Compound; Space group; Functional; Result; measured
Sr2FeMoO6; Fm-3m; GGA-PBE; "ρ 5.57 g cm⁻³; energy relative to competing phases 60 meV/atom; cohesive energy of the solid 5.61 eV per atom; N(E_F) 0.17 per eV per atom"; Sr2FeMoO6 (double perovskite, P4/mmm): density = 5714 kg/m³
CuNI; P-3m1; r²SCAN+D3; "ρ 4.40 g cm⁻³; energy relative to competing phases 30 meV/atom"; -